First-principles data

formula & space group & method & result \\
\hline
orthorhombic Y$_{2}$PtAu$_{3}$ & No. 25 & r2SCAN meta-GGA & V$_{zz}$(Pt) 25.4 ×10²¹ V/m²; asymmetry parameter η of the Pt EFG tensor 0.71 \\
LaAuO2 & Immm & r2SCAN meta-GGA & V$_{zz}$(Au) -42.0 ×10²¹ V/m²; asymmetry parameter η of the Au EFG tensor 0.55 \\
Ge$_{2}$IrLaRh & I$\bar{4}$m2, tetragonal & r2SCAN meta-GGA & V$_{zz}$(Ir) -6.88 ×10²¹ V/m²; asymmetry parameter η of the Ir EFG tensor 0.00; magnitude of the Ir quadrupole coupling constant 136 MHz; highest Ir NQR frequency 67.9 MHz \\
Zr2WPt & P4/mmm & r2SCAN meta-GGA & V$_{zz}$(Pt) -26.2 ×10²¹ V/m²; asymmetry parameter η of the Pt EFG tensor 0.00 \\
tetragonal Pd$_{2}$AgAu & No. 139 & r2SCAN meta-GGA & V$_{zz}$(Ag) 0.20 ×10²¹ V/m² \\
orthorhombic Na$_{4}$AuSn & No. 69 & r2SCAN meta-GGA & V$_{zz}$(Au) -36.5 ×10²¹ V/m²; asymmetry parameter η of the Au EFG tensor 0.13; magnitude of the Au quadrupole coupling constant 483 MHz; highest Au NQR frequency 242 MHz \\
monoclinic CsLiHgCl$_{4}$ & No. 11 & r2SCAN+rVV10 & V$_{zz}$(Li) 0.048 ×10²¹ V/m² \\
triclinic C$_{18}$H$_{14}$AuCl$_{2}$PSe & No. 2 & r2SCAN+rVV10 & V$_{zz}$(Au) 21.7 ×10²¹ V/m²; asymmetry parameter η of the Au EFG tensor 0.69; magnitude of the Au quadrupole coupling constant 288 MHz; highest Au NQR frequency 155 MHz \\
orthorhombic HfZrAuN & No. 63 & r2SCAN meta-GGA & V$_{zz}$(Hf) -13.4 ×10²¹ V/m²; asymmetry parameter η of the Hf EFG tensor 0.97; magnitude of the Hf quadrupole coupling constant 1088 MHz; highest Hf NQR frequency 209 MHz \\
orthorhombic Ba$_{12}$Zn$_{5}$In & No. 71 & r2SCAN meta-GGA & V$_{zz}$(In) 4.56 ×10²¹ V/m²; asymmetry parameter η of the In EFG tensor 0.19; magnitude of the In quadrupole coupling constant 85.1 MHz; highest In NQR frequency 14.1 MHz \\
monoclinic La$_{3}$RuPt & No. 14 & r2SCAN meta-GGA & V$_{zz}$(Pt) -13.2 ×10²¹ V/m²; asymmetry parameter η of the Pt EFG tensor 0.64 \\
rhombohedral NiPdPt$_{2}$ & No. 166 & r2SCAN meta-GGA & V$_{zz}$(Pt) 2.63 ×10²¹ V/m²; asymmetry parameter η of the Pt EFG tensor 0.00 \\
Sr5C4S & Cm & r2SCAN+rVV10 & V$_{zz}$(S) 1.44 ×10²¹ V/m²; asymmetry parameter η of the S EFG tensor 0.87; magnitude of the S quadrupole coupling constant 2.41 MHz; highest S NQR frequency 1.35 MHz \\
tetragonal CaPtAgGa$_{2}$ & No. 129 & r2SCAN meta-GGA & V$_{zz}$(Pt) -4.26 ×10²¹ V/m²; asymmetry parameter η of the Pt EFG tensor 0.00 \\
cubic YIrP & No. 198 & r2SCAN meta-GGA & V$_{zz}$(P) -0.07 ×10²¹ V/m² \\
AgHg2GaF8 & C2/m & r2SCAN meta-GGA & V$_{zz}$(Hg) -18.2 ×10²¹ V/m²; asymmetry parameter η of the Hg EFG tensor 0.32; magnitude of the Hg quadrupole coupling constant 171 MHz; highest Hg NQR frequency 86.7 MHz \\